At the r2SCAN level, a Ce3GeO8(100) slab (I-42m, tetragonal) shows a surface energy of 1.08 J/m².

At the r2SCAN level, the (10-12) surface of Ba3(BO3)As (P63/mmc) (remark: may be polar) shows a surface energy of 1.10 J/m².

According to r²SCAN+rVV10, an Au3Hf(100) slab (Pmmn, orthorhombic) has a work function of 4.88 eV.

According to r2SCAN, SnO5S (C2/c, monoclinic) has a density of 4.15 g/cm³, an energy above competing phases of 24 meV/atom and a cohesive energy of 4.43 eV/atom.

At the PBEsol level, CaRhBi (Pnma) shows a net moment of 0.00 μB per atom.

At the r²SCAN+rVV10 level, CdMgSe2 (P-4m2, tetragonal) shows a calculated least direct gap of 2.04 eV.

At the r²SCANh level, Ti7ZrO16 (P1, triclinic) shows a calculated least direct gap of 3.73 eV, a calculated band gap with spin-orbit coupling of 3.73 eV, a density of 4.31 g/cm³ and an energy above competing phases of 22 meV/atom.

At the r2SCAN level, AuSn7Ge16O48 (C2) (remark: the magnetic order is undecided) shows a net moment of 0.01 μB per atom.

According to r2SCAN, CrNi6Ga (P4/mmm) has a density of 8.97 g/cm³, an energy above competing phases of 9 meV/atom, a cohesive energy of 4.41 eV/atom and a states at Fermi level of 0.91 per eV per atom.

According to an optimally tuned hybrid (PBE-based), SnBrCl (Pnma, orthorhombic) has a tuned share of exact exchange at short range of 37.5 % and a spread of the Wannier function that it's tuned on of 1.96 Å².

At the DD-r²SCANH with spin-orbit coupling level, Sr3Sb2O8 (R-3m, rhombohedral) shows a calculated band gap of 6.06 eV.

According to HSE06, Ag2BeSiS4 (I-4) has a volume of 19.2 Å³ per atom.